Simulation summary

Crystal  Space group  Method  Remark  Result
Ag7Zn7Fe3GaO3F27  P3  r2SCAN  -  net magnetic moment μ 0.0 μB/atom
MgZr2SnO6  R-3  r2SCAN+rVV10  -  cell volume per atom 14 A^3/atom
monoclinic V2Ti2O7  C2/m, #12  r2SCAN+U  -  enthalpy of formation -2.9 eV per atom
orthorhombic Mn7C  Cmmm, #65  r2SCAN  the magnetic order is undecided  net magnetic moment μ 0.0 μB/atom
Mn2SiO4  Pnma  r2SCAN+U  -  net magnetic moment μ 0.0 μB/atom
TiSn3Sb5  P-62m  r2SCAN+rVV10  -  net magnetic moment μ 0.0 μB/atom
rhombohedral VTi2NaN4  R-3m, #166  PBEsol  -  bulk modulus B 193 GPa
SrFe2SiO5  P4/nmm  r2SCAN+U  -  net magnetic moment μ 0.0 μB/atom
trigonal RhSc3Mn2Na4O10  P3m1, #156  HSE06  -  calculated E_g (direct) 2.87 eV
orthorhombic MoGdO3  Pnma, #62  r2SCAN+U  -  largest altermagnetic splitting between spin-up and spin-down bands 0.15 eV; average altermagnetic (AM) splitting of opposite-spin bands 0.021 eV; stabilization energy of the best altermagnetic state over the best non-altermagnetic state 0.3 meV per magnetic atom
TlAuHfO5  P1  r2SCAN  -  net magnetic moment μ 0.0 μB/atom
monoclinic MoFe2O4  C2/m, #12  r2SCAN+U  -  E(trial's own order) − E(lowest order found, collinear or not) 1.1 meV per magnetic atom; noncollinear stabilization energy with the crystal structure held fixed 0.8 meV per magnetic atom; angle between moments on the nearest non-collinearly aligned neighbours 145 °; noncollinear (NCL) energy gain ΔE vs. the lowest collinear (CL) state 1.1 meV per magnetic atom; ΔE = E(FM) − E(lowest order, noncollinear included) 206 meV per magnetic atom; magnetization allowing for noncollinear spins 0.05 T